First-principles data

1. ferroelectric orthorhombic hafnium oxide, oxygen–oxygen complex (Oᵢ–Oᵢ), charge 0, at a 3-fold site of O, C1 symmetry, atom: the other of the defect's two O, with 1 O and 3 Hf as neighbours: r2SCAN meta-GGA on-site force constant along the stiffest axis (all other atoms fixed) 29.6 eV/Å², on-site force constant along the intermediate principal axis (all other atoms fixed) 18.6 eV/Å², on-site force constant along the softest direction (all other atoms fixed) 5.60 eV/Å²